CoI2O8 [Ama2], double counting: following, kelvin: 600 by PBEsol+DMFT at 600 K → proportion of states on the magnetic ions at that gap's poorer edge 65 %
RbNiO2 [I-42d], double counting: following, bands: pbesol, kelvin: 600 by PBEsol+DMFT at 600 K → proportion of states on the magnetic ions at that gap's poorer edge 39 %
ZnCrO3 [P-1], double counting: following, kelvin: 600 by PBEsol+DMFT at 600 K → proportion of states on the magnetic ions at that gap's poorer edge 0.00 %
Fe5O8 [Pmna], double counting: following, bands: pbesol, kelvin: 600 by PBEsol+DMFT at 600 K → proportion of states on the magnetic ions at that gap's poorer edge 18 %
FeSiO4 [Cmcm], double counting: following, bands: pbesol, kelvin: 600 by PBEsol+DMFT at 600 K → proportion of states on the magnetic ions at that gap's poorer edge 49 %
Sr4Ni2O7 [P21/c] by PBEsol+DMFT at 600 K → proportion of states on the magnetic ions at that gap's poorer edge 62 %
dichromium pentoxide (Cr2O5) [Pmmn], double counting: following, kelvin: 600 by PBEsol+DMFT at 600 K → proportion of states on the magnetic ions at that gap's poorer edge 0.00 %
GeVO4 [Cmmm], double counting: following, bands: r2scan, kelvin: 600 by r2SCAN+DMFT at 600 K → proportion of states on the magnetic ions at that gap's poorer edge 84 %
CaFe(CO3)2 [P-1], double counting: following, kelvin: 600 by PBEsol+DMFT at 600 K → proportion of states on the magnetic ions at that gap's poorer edge 13 %
Ho2Cr2O7 [I41/a], double counting: following, kelvin: 600 by PBEsol+DMFT at 600 K (remark: 4f levels left out) → proportion of states on the magnetic ions at that gap's poorer edge 0.00 %
CdCl2-type nickel dichloride [R-3m], double counting: following, kelvin: 600 by PBEsol+DMFT at 600 K → proportion of states on the magnetic ions at that gap's poorer edge 56 %
Ni2MoO4 [Fd-3m], double counting: following, bands: pbesol, kelvin: 600 by PBEsol+DMFT at 600 K → proportion of states on the magnetic ions at that gap's poorer edge 65 %
Cs2BeMoO4 [F-43m], double counting: following, bands: pbesol, kelvin: 600 by PBEsol+DMFT at 600 K → proportion of states on the magnetic ions at that gap's poorer edge 68 %
HoCrTeO6 [P-31c] by PBEsol+DMFT at 600 K (remark: 4f levels left out) → proportion of states on the magnetic ions at that gap's poorer edge 65 %
BeVS3 [C2221], double counting: following, bands: r2scan, kelvin: 600 by r2SCAN+DMFT at 600 K → proportion of states on the magnetic ions at that gap's poorer edge 71 %
ZnCr2(PO4)2 [C2/c] by PBEsol+DMFT at 600 K → proportion of states on the magnetic ions at that gap's poorer edge 81 %